Computed values

Formula & Space group & Method & Result \\
\hline
TiAsS$_{4}$ & P2/m, #10 & r2SCAN+rVV10 & E$_{exfol}$ 18.5 meV Å⁻²; exfoliation energy per atom 64 meV/atom; N(E$_{F}$) of the monolayer 0.33 per eV per atom; monolayer WF 6.20 eV; monolayer thickness excluding van der Waals radii 2.78 Å \\
TiSnS$_{4}$ & P2/m, #10 & r2SCAN+rVV10 & E$_{exfol}$ 17.8 meV Å⁻²; exfoliation energy per atom 65 meV/atom; single-layer ionization energy (IE) 6.73 eV \\
CdIn$_{2}$F$_{4}$ & I4/mmm, #139 & r2SCAN+rVV10 & E$_{exfol}$ 32.5 meV Å⁻²; exfoliation energy per atom 68 meV/atom; single-layer ionization energy (IE) 5.28 eV; monolayer EA 3.24 eV \\
AgPaCl$_{6}$ & C2/m, #12 & r2SCAN+rVV10 & E$_{exfol}$ 12.9 meV Å⁻²; exfoliation energy per atom 64 meV/atom; single-layer ionization energy (IE) 7.09 eV \\
Ce2NiSiI2 & P3m1 & r2SCAN+rVV10 & E$_{exfol}$ 15.1 meV Å⁻²; exfoliation energy per atom 38 meV/atom; work function difference ΔΦ between the two faces of the monolayer 0.04 eV \\
C$_{5}$H$_{4}$CdN$_{2}$O$_{5}$ & P2$_{1}$/c, #14 & r2SCAN+rVV10 & E$_{exfol}$ 33.6 meV Å⁻²; exfoliation energy per atom 53 meV/atom; exfoliation energy without layer relaxation 75.5 meV Å⁻²; single-layer ionization energy (IE) 6.67 eV; monolayer EA 3.03 eV \\
AgCrP$_{2}$Se$_{6}$ & C2, #5 & r2SCAN+rVV10 & E$_{exfol}$ 16.9 meV Å⁻²; exfoliation energy per atom 59 meV/atom; single-layer ionization energy (IE) 5.72 eV; monolayer EA 4.54 eV \\
Ca$_{2}$IrZn & R3m, #160 & r2SCAN+rVV10 & E$_{exfol}$ 39.6 meV Å⁻²; exfoliation energy per atom 155 meV/atom; N(E$_{F}$) of the monolayer 0.41 per eV per atom; monolayer WF 2.85 eV; net magnetisation M of the isolated layer 0.36 μB per formula unit \\
AsTe & C2, #5 & r2SCAN+rVV10 & E$_{exfol}$ 17.6 meV Å⁻²; exfoliation energy per atom 97 meV/atom; single-layer ionization energy (IE) 5.22 eV \\
NbSe$_{2}$ (niobium diselenide) & R3m, #160 & r2SCAN+rVV10 & E$_{exfol}$ 22.1 meV Å⁻²; exfoliation energy per atom 77 meV/atom; single-layer ionization energy (IE) 5.61 eV; monolayer EA 5.52 eV \\
Bi$_{2}$Sn$_{2}$Se$_{5}$ & P-3m1, #164 & r2SCAN+rVV10 & E$_{exfol}$ 18.8 meV Å⁻²; exfoliation energy per atom 32 meV/atom; single-layer ionization energy (IE) 5.44 eV \\
CrTiTe$_{4}$ & P2/m, #10 & r2SCAN+rVV10 & E$_{exfol}$ 19.6 meV Å⁻²; exfoliation energy per atom 79 meV/atom; exfoliation energy relative to a lower-energy bulk stacking 21.4 meV Å⁻²; N(E$_{F}$) of the monolayer 0.29 per eV per atom; monolayer WF 5.32 eV \\